Computed values

K2WF7 (space group P1) by r2SCAN+U (remark: the magnetic order is undecided) → net moment 0.10 μB/atom
HfOSe (space group R-3m) by r2SCAN+rVV10 → net moment 0.00 μB/atom
BaF6Te (space group No. 166) by r2SCAN → density 4.91 g/cm³, energy above competing phases 103 meV/atom, cohesive energy 4.12 eV/atom
Cr3F8 (space group P-1) by r2SCAN+U (remark: the magnetic order is undecided) → net moment 0.00 μB/atom
Li2PtO2 (space group Immm) by r2SCAN → density 7.66 g/cm³, energy above competing phases 27 meV/atom, cohesive energy 4.37 eV/atom
Cl6CoNiTl2 (space group No. 51) by r2SCAN+U → density 5.31 g/cm³, energy above competing phases 35 meV/atom
O4SbSc (space group No. 65) by PBE → calculated least direct gap 1.49 eV
La3Lu4YO12 (space group Pm) by PBEsol, Reuss's bound at 300 K → Reuss bulk modulus at 300 K by PBEsol 147 GPa
Cl3Gd2LaO3 (space group No. 59) by PBE → volume 18.6 Å³/atom
BeO5Sm2Sr (space group No. 33) by HSE06 (remark: 4f moments left out) → net moment 0.00 μB/atom
MnO4Te (space group No. 82) by r2SCAN+U → net moment 0.00 μB/atom
Br2GeLa2 (space group No. 164) by PBE → calculated least direct gap 0.49 eV
GdLu2ScO6 (space group P-1) by PBE → density 7.64 g/cm³, energy above competing phases 5 meV/atom, cohesive energy 7.00 eV/atom
F6FePd (space group No. 148) by r2SCAN+U → largest atomic moment 3.99 μB, magnetisation 0.46 T
Nb3Ni2Si (space group Fd-3m) by r2SCAN → density 8.12 g/cm³, energy above competing phases 51 meV/atom, cohesive energy 5.97 eV/atom, states at Fermi level 0.71 per eV per atom
KAuCl2 (space group I4/mcm) by r2SCAN+rVV10 → volume 26.6 Å³/atom
CrNa3O7 (space group No. 35) by PBE → volume 17.3 Å³/atom
F6FeHf (space group No. 2) by r2SCAN+U → density 4.75 g/cm³, energy above competing phases 15 meV/atom
CsLiO9W3 (space group No. 187) by r2SCAN → net moment 0.00 μB/atom
LuSI (space group Pmmn) by r2SCANh → volume 34.2 Å³/atom
ferric oxide (Fe2O3) (space group No. 163) by HSE06 → net moment 0.00 μB/atom; vs lab value: Fe2O3 (γ, Fd-3m): saturation moment per atom = 0.46 μB (extrapolated to 0 K)
AuCl2Cs (space group No. 123) by r2SCAN+rVV10 → energy of formation -1.29 eV/atom
Co5Ga3 (space group Pbam) by r2SCAN → energy of formation -0.07 eV/atom
K5LiO2I2 (space group Pbam) by PBE → energy of formation -1.33 eV/atom